Crystal & Symmetry & Theory & Volume [Å³ per atom] \\
\hline
Hf2ZrSiO8 & Pmm2 & PBEsol & 10.4 \\
ordered Ga0.5Al0.5N & C2/m & r²SCAN & 10.4 \\